Simulation summary

crystal  symmetry  case  functional  remark  result  lab value
rutile TiO2  -  (111) film strained 50% of the way to the lattice of RhO2, space group C2/m  LDA  not checked against measurements; its symmetry isn't settled  calculated band gap 1.84 eV  -
the reaction N2* → 2 N* on Si-terminated HfSi(210) (axes b < c < a)  -  -  optB88-vdW//rev-vdW-DF2  the same calculation in rev-vdW-DF2 missed its lab check  intrinsic activation energy of the surface step, from the adsorbed reactant 0.76 eV; E<sub>TS</sub> relative to the gas-phase reactant 0.01 eV  -
bare TiN(100)  -  reaction RuCp2 → C10H9Ru* + H* (by C-H scission, with the H going to the surface's N; RuCp2 = bis(cyclopentadienyl)ruthenium), 1.16 nm² cell, gas at 10 Pa  transition-state theory on r²SCAN+rVV10  this method missed its lab check on sticking probabilities; with estimated vibrations  log10 of the forward prefactor in s⁻¹ at 250 °C, with the adsorbed state as the initial state 12.4; log10(k/s⁻¹) from the adsorbed state at 250 °C 4.2  -
Ni(CO)<sub>4</sub> on the Ni/Si-terminated NiSi(111) surface at an initial Si adatom coverage of 2.6 nm⁻²  -  lateral cell area: 1.16 nm²  rev-vdW-DF2  this method missed its lab check on clean surfaces; an adsorbed state may be short-lived; it binds differently on the clean surface  change in E<sub>ads</sub> with respect to the pristine surface (positive = less strongly bound) 0.76 eV  -
BaZnGe  P63/mmc  r2SCAN structure  LAK  -  mean Fermi velocity v<sub>F</sub> 4.95 ×10⁵ m/s  -
CoSi  P2<sub>1</sub>3  Hf-for-Co substitution (Hf<sub>Co</sub>)  r²SCAN + defect scattering theory  not checked against measurements; only the initial slope, as a whole at.% may add far less; may not be converged with the cell's size  residual resistivity increase per at.% of defects, dilute limit 3490 μΩ cm per at.%  -
aqueous conversion of [La(C2H4O7P2)(H2O)5]⁻ (distorted dodecahedral, singlet, ligand bound by 3 phosphoryl O, protonated at alcohol O) to [La(C2H4O7P2)(H2O)4]⁻ (pentagonal bipyramidal, singlet, ligand bound by 3 phosphoryl O, protonated at alcohol O)  -  balanced by liquid water; ligand, in any protonation state: 1-hydroxyethane-1,1-diphosphonate  LC-ωPBE-D3(BJ)/SMD//B3LYP-D4 with no outer waters  not checked against measurements  standard Gibbs energy change (ΔG°, 25 °C) -11.8 kJ mol⁻¹  -
Cu  Fm-3m  substrate-free layer, 0.76 nm thick, parallel to the (110) plane, 6 layers of atoms, upper face decorated with ordered chlorine adatoms (5.5 nm⁻²), J ∥ [001], T = 300 K  PBEsol on rescaled r²SCAN geometries  not checked against measurements  width-normalised Sharvin conductance G<sub>Sh</sub>/W 8.26 G₀/nm; area-normalized ballistic conductance 0.846 ×10¹⁵ S/m²; specific ballistic conductance (G/A) divided by its bulk value 0.757; σ/σ<sub>bulk</sub> in the constant relaxation time approximation with τ = τ<sub>bulk</sub> 0.572; ballistic conductance normalized to the clean-film value in the same crystallographic direction 0.799  -
V_O in amorphous In-Ga-Zn-O (In:Ga:Zn = 1:1:2 at. ratio)  -  E<sub>F</sub> at the CBM, referenced to ½O<sub>2</sub>  HSE06 (relaxed in HSE06)  a learned potential made the glass; not checked against measurements  σ(E<sub>f</sub>,min + E<sub>m</sub>,LR) over samples, q = +2 0.19 eV  -
amorphous SiO<sub>2</sub> surface bearing 4.1 OH groups per nm²  -  bis(ethylcyclopentadienyl)ruthenium adsorbed on a full inhibitor layer of trimethoxy(propyl)silane (bound by Si(nPr)(OMe)3 + H* → SiC5H13O2* + CH4O; 2.8 per nm²), A = 1.45 nm², P = 10 Pa  transition-state theory on r²SCAN+rVV10  not checked against measurements; one patch of a glass that a learned potential made; the slab has a lower form; with estimated vibrations  log10 θ<sub>mol</sub>,eq (fractional, non-reactive) at 250 °C -8.8  -
Ta3B2  P4/mbm  -  r2SCAN  -  a 6.1812 Å; cell length c 3.287 Å  a = 6.184, c = 3.286 Å (tetragonal, U3Si2 type)
α-Al2O3  R-3c  vacancy of Al, net spin 1 μB at charge -2 and 0 μB at charge -3  HSE06  the carrier changes its orbital on the way; from an extrapolated curve; such barriers missed their lab check, and real ones can be far lower  classical hole capture barrier at charge -3 from the configuration coordinate diagram 0.14 eV  -
cleavage of the Si–H bond in the Si(GeH<sub>3</sub>)<sub>2</sub>(SiH<sub>3</sub>)–H cluster model of SiGe by OH⁻ in aqueous solution  -  3 extra explicit H2O, [etchant] = 1 M, associative alternative to the lowest pathway found  LC-ωPBE-D3(BJ)/SMD//B3LYP-D4  this method missed its lab check  largest free energy barrier at 25 °C measured from the reactants or any preceding minimum 91.8 kJ mol⁻¹  -
dissociation of adsorbed CH<sub>2</sub>CCH into adsorbed CHCCH and H on Mo(321)  -  -  harmonic transition-state theory on rev-vdW-DF2  this method missed its lab check on barriers  log10(k<sub>f</sub>/s⁻¹) at 200 °C 8.3; log10(k<sub>f</sub>/s⁻¹) at 300 °C 9.2; log10(k<sub>f</sub>/s⁻¹) at 400 °C 9.8; log10 of the reverse rate coefficient in s⁻¹ per surface site at 300 °C, for unit coverages of the reacting species 4.6  -
amorphous 1:2:1 indium-gallium-zinc oxide  -  Zn atom (bonded to 4 O; 2.35 Å from the defect) at interstitial H (charge -1; as a hydroxyl; nearest metals Zn at 2.3 Å, Zn at 2.4 Å, Ga at 2.5 Å, In at 2.7 Å and In at 3.0 Å)  HSE06 on r²SCAN geometries  such values missed their lab check; a learned potential made the glass; metals trap two of the electrons, and in HSE06 such forms are almost never as stable as charge +1  zinc-67 quadrupolar coupling C_Q 22.8 MHz  -
interstitial H<sub>2</sub> in an amorphous In–Ga–Zn oxide with atomic ratio In:Ga:Zn = 5:1:3  -  -  HSE06  a learned potential made the glass; not checked against measurements  standard deviation over void-adjacent sites of the lowest single-step barrier for H<sub>2</sub> dissociation into a metal-bound H and a hydroxyl in charge state 0 0.17 eV; spread (1σ) over sites adjacent to voids in the lowest barrier for an elementary H<sub>2</sub> diffusion step at charge 0 0.64 eV  -
MgO  Fm-3m  Ag interstitial (Ag<sub>i</sub>)  HSE06  -  nearest-neighbor Ag-O distance (charge state +3) 1.88 Å; nearest-neighbor Ag-O distance (charge state +2) 1.91 Å; nearest-neighbor Ag-O distance (charge state +1) 2.01 Å; nearest-neighbor Ag-O distance (charge state 0) 2.16 Å; nearest-neighbor Ag-O distance (charge state -1) 2.25 Å  -
H<sub>2</sub>O(ads) on the mixed Si–Ti termination of C54-TiSi<sub>2</sub>(131) (unit cell edges a < b < c)  -  -  RPBE//rev-vdW-DF2  the same calculation in rev-vdW-DF2 missed its lab check on binding energies  Gibbs free energy change on adsorption (harmonic) at 200 °C and 10 Pa 0.35 eV; Gibbs free energy change on adsorption (harmonic) at 300 °C and 10 Pa 0.56 eV; Gibbs free energy change on adsorption (harmonic) at 400 °C and 10 Pa 0.77 eV  -
wurtzite Al0.83Sc0.17N with Lu on 8.33% of the cation sites  -  stress-free, one quasi-random Al36Sc8Lu4N48 cell  r²SCAN+rVV10  -  average Bader charge of Al 2.49 e; average Bader charge of Lu 1.92 e; average Bader charge of Sc 1.89 e; average Bader charge of N -2.34 e  -
free pair of neutral silver and indium atoms  -  spin-polarized (unrestricted), lowest state found  scalar-relativistic r²SCAN  -  ⟨S^2⟩ at 1.4 Å separation 2.01; ⟨S^2⟩ at 1.5 Å separation 2.01; ⟨S^2⟩ at 1.6 Å separation 0.00; ⟨S^2⟩ at 1.8 Å separation 0.00; ⟨S^2⟩ at 2 Å separation 0.00; ⟨S^2⟩ at 2.2 Å separation 0.00  -
NH<sub>2</sub>/NH-terminated β-Si<sub>3</sub>N<sub>4</sub>(0001) (6.0 and 6.0 nm⁻², respectively)  -  etch step (*N)2SiF2 + H2(g) → (*N)SiHF2 + *NH (H2 breaking the Si-N back bond; once the site has reacted with 1 HF; the site also has a dative bond to *NH2), A = 1.50 nm² per surface cell  RPBE//r²SCAN+rVV10  r2SCAN+rVV10 missed its lab check on barriers; other bonds change too  reverse activation energy 1.94 eV  -
Si substituting for Co at the Σ9 (221)[1-10] symmetric tilt grain boundary in fluorite CoSi2  -  0.79 solute atoms per nm²  r2SCAN  -  shortest Si-Co contact 2.36 Å; nearest-neighbor Si-Si distance (shortest) 2.36 Å; Bader-analysis charge state of the silicon solute (negative = electrons gained) -0.24 e; expansion normal to the boundary relative to the clean boundary 0.03 Å  -
AP-stacked bilayer SnSe<sub>2</sub> along the sliding path from AbC AcB to AbC BaC  -  out-of-plane pressure of 1 GPa, stacking labeled bottom to top, anions in uppercase  LDA  not checked against measurements  C11 component of the monolayer's 2D stiffness tensor 67.7 N/m; C12 component of the monolayer's 2D stiffness tensor 17.0 N/m  -
indium gallium oxide (amorphous, 1 In per 2 Ga)  -  O vacancy (charge +1; the missing O was bonded to 2 In and 2 Ga; nearest metals Ga at 1.7 Å, In at 2.0 Å, In at 2.4 Å, Ga at 2.5 Å and Ga at 3.4 Å)  HSE06  not checked against measurements; a learned potential made the glass  energy relative to the average of the two neighboring charge states (positive if this form is never stable) 0.45 eV  -